Crystal	System	Method	Remark	Ni 2p3/2 BE (vs. EF, one-point calibration to experiment) [eV]
bare NiSi(010), in the setting Pnma, whose b is the shortest axis	surface Ni atom (bonded to 6 Si, and to Hf of the adsorbate; 1.4 Å below the adsorbate-free surface's top heavy atom; one of 2 alike) beside intact adsorbed HfI4, coverage 0.89 per nm²	PBEsol ΔSCF on r2SCAN+rVV10 geometries	its lab check passed, but had no case like this; the thin slab distorts; the surface is metastable, as it has a lower form; partly dissociated, with a bond stretched by over 18%; its calibration, in a metal, may not carry over; at best metastable, as a reacted form is lower	853.28